Calculated properties

transition-state theory on r2SCAN+rVV10 run on clean W(110) surface, reaction Hf(MeCp)2Me(OMe) → Hf(MeCp)2(OMe)* + Me* (Hf(MeCp)2Me(OMe) = methoxo(methyl)bis(methylcyclopentadienyl)hafnium) at a full inhibitor layer of butanethiol (bound by BuSH → C4H9S* + ½ H2; 6.1 per nm²), 1.48 nm² supercell, gas pressure 10 Pa (remark: not checked against measurements; from a constrained structure, not a true saddle; with estimated vibrations) finished: log10 of the prefactor of the reaction from the adsorbed state in s⁻¹ (250 °C) = 9.7, log10 of the rate constant of the reaction from the adsorbed state in s⁻¹ (250 °C) = -62.8
r2SCAN+rVV10 run on clean Ru(0001) surface, reaction Hf(OiPr)4 → C12H27HfO4* + H* (by C-H scission; Hf(OiPr)4 = tetraisopropoxohafnium) at a full inhibitor layer of (dimethylamino)trimethylsilane (bound by SiMe3(NMe2) → SiC5H14N* + ½ H2; 1.9 per nm²), 1.57 nm² supercell (remark: not checked against measurements; an unconfirmed saddle; the inhibitors move aside, over an unknown barrier) finished: activation barrier (from the adsorbed state) = 0.84 eV